{"formula": "the reactant complex of the gas-phase abstraction MoHCp(CO)3 + OH → MoCp(CO)3 + H2O", "case": "doublet", "xc": "ωB97M-V//ωB97X-D3(BJ)", "remark": "not checked against measurements", "H_rel (298 K, separated reactants as zero) [kJ mol⁻¹]": -49.3}
{"formula": "an intermediate of the gas-phase ligand exchange Rh(CH2CHCH2)3 + BH3 → RhH(CH2CHCH2)2 + BH2CH2CHCH2", "case": "singlet, with both the old and the new bonds", "xc": "PBE0-D3(BJ)//ωB97X-D3(BJ)", "remark": "not checked against measurements", "H_rel (298 K, separated reactants as zero) [kJ mol⁻¹]": -119.9}
{"formula": "reactant complex (RC) of the protolysis RhCl(CO)2(g) + CH3OH(g) → Rh(CH3O)(CO)2(g) + HCl(g)", "case": "multiplicity = 1", "xc": "ωB97M-V//ωB97X-D3(BJ)", "remark": "not checked against measurements", "H_rel (298 K, separated reactants as zero) [kJ mol⁻¹]": -118.3}
{"formula": "product complex of the gas-phase ligand exchange Cu(iPr-amd) + SiH2Cl2 → CuCl + SiH2ClN(C(CH3)(NCH(CH3)2))(CH(CH3)2)", "case": "singlet; iPr-amd: N,N'-diisopropylacetamidinate", "xc": "PBE0-D3(BJ)//ωB97X-D3(BJ)", "remark": "not checked against measurements", "H_rel (298 K, separated reactants as zero) [kJ mol⁻¹]": -211.3}
{"formula": "product-side complex along the gas-phase abstraction path from PtF6 + CH3 to PtF5 + CH3F", "case": "multiplicity = 2", "xc": "r²SCAN-D4//ωB97X-D3(BJ)", "remark": "not checked against measurements; strong spin-orbit coupling is left out", "H_rel (298 K, separated reactants as zero) [kJ mol⁻¹]": -303.0}
{"formula": "product adduct in the gas-phase ligand-exchange reaction of SiCl(CH3)3 with AlH3 to give SiH(CH3)3 and AlH2Cl", "case": "multiplicity = 1", "xc": "PW6B95-D3(BJ)//ωB97X-D3(BJ)", "remark": "not checked against measurements", "H_rel (298 K, separated reactants as zero) [kJ mol⁻¹]": -97.7}
{"formula": "reactant complex of the gas-phase protolysis WH2Cp2 + HCl → WH2CpCl + CpH", "case": "multiplicity = 1", "xc": "PW6B95-D3(BJ)//ωB97X-D3(BJ)", "remark": "not checked against measurements", "H_rel (298 K, separated reactants as zero) [kJ mol⁻¹]": -33.6}
{"formula": "the reactant complex of the gas-phase abstraction ZnCl2 + H → ZnCl + HCl", "case": "doublet", "xc": "ωB97M-V//ωB97X-D3(BJ)", "remark": "not checked against measurements", "H_rel (298 K, separated reactants as zero) [kJ mol⁻¹]": -1.3}